{"formula": "CdTe doped to 10^17.75 cm⁻³ with phosphorus and grown at 1000 °C with the anion chemical potential a fraction 0.65 of the way from the anion-poor to the anion-rich limit", "xc": "VASP (PBEsol with hybrid band edges)", "remark": "in holes, at the solubility limit", "log10 of the doping limit per cubic centimeter": 18.10}
{"formula": "diamond (C) with 10^19 cm⁻³ of boron incorporated during growth at 1700 °C", "xc": "VASP (PBEsol with hybrid band edges)", "remark": "in holes, at the solubility limit", "log10 of the doping limit per cubic centimeter": 17.76}
{"formula": "4H-SiC, doped with 10^20.7 cm⁻³ Al, grown at 2200 °C with anion share 1 and 10^−1 bar of hydrogen", "xc": "HSE06 defect energies in mass action", "remark": "hydrogen from H2 or its compound with the anion, whichever gives it the lower chemical potential; in holes, at the solubility limit", "log10 of the doping limit per cubic centimeter": 19.38}
{"formula": "SnS doped to 10^18.68 cm⁻³ with sodium and grown at 340 °C with the anion chemical potential a fraction 1 of the way from the anion-poor to the anion-rich limit", "xc": "Our DFT code (r²SCAN)", "remark": "in holes, at the solubility limit", "log10 of the doping limit per cubic centimeter": 20.19}
{"formula": "silicon-doped GaSb with a dopant concentration of 10^19.35 cm⁻³, annealed at 450 °C after growth at 625 °C, an anion share of 0.5 and a hydrogen partial pressure of 10^−2 bar", "xc": "VASP (PBEsol)", "remark": "in holes, at the solubility limit", "log10 of the doping limit per cubic centimeter": 20.17}
{"formula": "GaSb doped to 10^20.15 cm⁻³ with zinc and grown at 700 °C with the anion chemical potential a fraction 0.75 of the way from the anion-poor to the anion-rich limit", "xc": "HSE (33% exact exchange) defect energies in mass action", "remark": "in holes, at the solubility limit", "log10 of the doping limit per cubic centimeter": 20.53}
{"formula": "GaP doped to 10^15.5 cm⁻³ with zinc and grown at 600 °C with the anion chemical potential a fraction 0.7 of the way from the anion-poor to the anion-rich limit", "xc": "VASP (PBEsol)", "remark": "in holes, at the solubility limit", "log10 of the doping limit per cubic centimeter": 19.57}
{"formula": "WS2 doped to 10^20.52 cm⁻³ with niobium and grown at 1100 °C with the anion chemical potential a fraction 0.78 of the way from the anion-poor to the anion-rich limit", "xc": "Our DFT code (r²SCAN)", "remark": "in holes, at the solubility limit", "log10 of the doping limit per cubic centimeter": 20.86}
{"formula": "GaSb, doped with 10^19.7 cm⁻³ Ge, grown at 550 °C with anion share 0.22 and 10^−2.5 bar of hydrogen, annealed at 375 °C", "xc": "Our DFT code (r²SCAN)", "remark": "in holes, at the solubility limit", "log10 of the doping limit per cubic centimeter": 20.50}
{"formula": "720 °C-grown Ge with 10^20.7/cm³ Ga doping", "xc": "Our DFT code (r²SCAN)", "remark": "in holes, at the solubility limit", "log10 of the doping limit per cubic centimeter": 20.83}
{"formula": "InSe doped to 10^17.6 cm⁻³ with cadmium and grown at 650 °C with the anion chemical potential a fraction 0.9 of the way from the anion-poor to the anion-rich limit", "xc": "Our DFT code (r²SCAN)", "remark": "in holes, at the solubility limit", "log10 of the doping limit per cubic centimeter": 17.66}
{"formula": "BP doped to 10^19.7 cm⁻³ with beryllium and grown at 725 °C with the anion chemical potential a fraction 0.6 of the way from the anion-poor to the anion-rich limit", "xc": "Our DFT code (r²SCAN)", "remark": "in holes, at the solubility limit", "log10 of the doping limit per cubic centimeter": 17.60}
{"formula": "GaSe, doped with 10^18 cm⁻³ Zn, grown at 800 °C with anion share 1", "xc": "VASP (PBEsol)", "remark": "in holes, at the solubility limit", "log10 of the doping limit per cubic centimeter": 17.98}
{"formula": "SnSe doped to 10^18.68 cm⁻³ with lithium and grown at 340 °C with the anion chemical potential a fraction 1 of the way from the anion-poor to the anion-rich limit", "xc": "Our DFT code (r²SCAN)", "remark": "in holes, at the solubility limit", "log10 of the doping limit per cubic centimeter": 19.73}
{"formula": "4H-SiC with aluminum and tin doping concentrations of 10^18.8 and 10^17.2 cm^-3, respectively, grown at 1950 °C, an anion share of 0.4 and a hydrogen pressure of 10^−1 bar", "xc": "VASP (PBEsol)", "remark": "hydrogen from H2 or its compound with the anion, whichever gives it the lower chemical potential; in holes, at the solubility limit", "log10 of the doping limit per cubic centimeter": 20.34}
{"formula": "CdTe doped to 10^20.7 cm⁻³ with silver and grown at 300 °C with the anion chemical potential a fraction 1 of the way from the anion-poor to the anion-rich limit", "xc": "Our DFT code (r²SCAN)", "remark": "in holes, at the solubility limit", "log10 of the doping limit per cubic centimeter": 19.04}